formula & space group & functional & result \\
\hline
L12 MnPd₃ & Pm3̄m, no. 221 & MACE-MPA-0 (machine-learned potential) & formation enthalpy -0.26 eV atom⁻¹ \\
TiTaAl4 & Imma & MACE-MPA-0 (machine-learned potential) & mean atomic volume 15.9 Å³ per atom \\